Calculated properties

LAK on r2SCAN geometries predicts that an In atom (neighbours O at 2.08, 2.11, 2.11, 2.16, 2.23 and 2.35 Å; nearest metal In at 3.20 Å; 3.78 Å from the defect) at an O vacancy holding one H (charge 0; as H on metal; the missing O was bonded to 1 In and 2 Ga; nearest metals Ga at 1.8 Å, Ga at 2.2 Å, In at 2.4 Å, In at 3.2 Å and In at 3.7 Å) in amorphous InGaZnO4 (cooled at 3 K/ps) (remark: a learned potential made the glass; it may ionize in a larger cell; this form is never the stable one in HSE06) has a net s spin on the atom (in its PAW sphere) of 0.002 electrons, a net p spin on the atom (in its PAW sphere) of 0.001 electrons and a net d spin on the atom (in its PAW sphere) of 0.000 electrons.